Simulation summary

compound; space group; method; result
RbScO2; P6_3/mmc, #194; r²SCAN+rVV10; "ρ_calc 4.67 g cm⁻³; E_hull (compound itself excluded from the hull) -48 meV atom⁻¹; cohesion energy 5.69 eV/atom"
TlBi4Sb3I22; P-1, #2; DFT (r2SCAN); "ρ_calc 5.02 g cm⁻³; E_hull (compound itself excluded from the hull) 23 meV atom⁻¹; cohesion energy 2.01 eV/atom"
GaIrV2O8; Pnnm, #58; r²SCAN+U; "ρ_calc 5.74 g cm⁻³; E_hull (compound itself excluded from the hull) 24 meV atom⁻¹"
TiNb4S4; R-3m, #166; DFT (r2SCAN); "ρ_calc 6.39 g cm⁻³; E_hull (compound itself excluded from the hull) 81 meV atom⁻¹; cohesion energy 5.76 eV/atom; DOS(E_F) 0.68 per eV per atom"
Hf2NbWC4; P6_3/mmc, #194; DFT (r2SCAN); "ρ_calc 12.31 g cm⁻³; E_hull (compound itself excluded from the hull) 27 meV atom⁻¹; cohesion energy 7.93 eV/atom; DOS(E_F) 0.25 per eV per atom"
Ta2NbVC4; Pmmn, #59; DFT (r2SCAN); "ρ_calc 10.79 g cm⁻³; E_hull (compound itself excluded from the hull) 60 meV atom⁻¹; cohesion energy 7.79 eV/atom; DOS(E_F) 0.20 per eV per atom"
K8Sr8PbSn7HBr2Cl36F; P1; DFT (r2SCAN); "ρ_calc 3.32 g cm⁻³; E_hull (compound itself excluded from the hull) 37 meV atom⁻¹; cohesion energy 3.60 eV/atom"
Co2CrGe; Fm-3m; DFT (r2SCAN); "ρ_calc 8.75 g cm⁻³; cohesion energy 4.30 eV/atom; DOS(E_F) 0.486 per eV per atom"
Y5Ru3; P6_3/mcm, #193; DFT-PBEsol; "ρ_calc 6.96 g cm⁻³; E_hull (compound itself excluded from the hull) 26 meV atom⁻¹; DOS(E_F) 0.79 per eV per atom"
ThPd5; P6/mmm, #191; DFT (r2SCAN); "ρ_calc 11.67 g cm⁻³; E_hull (compound itself excluded from the hull) 81 meV atom⁻¹; cohesion energy 5.03 eV/atom; DOS(E_F) 0.58 per eV per atom"
Lu2RuAl; Fm-3m, #225; DFT (r2SCAN); "ρ_calc 10.02 g cm⁻³; E_hull (compound itself excluded from the hull) 111 meV atom⁻¹; cohesion energy 5.09 eV/atom; DOS(E_F) 0.50 per eV per atom"
Zr5Ir3Au7; Cm, #8; DFT (r2SCAN); "ρ_calc 14.67 g cm⁻³; E_hull (compound itself excluded from the hull) 11 meV atom⁻¹; cohesion energy 5.63 eV/atom; DOS(E_F) 0.32 per eV per atom"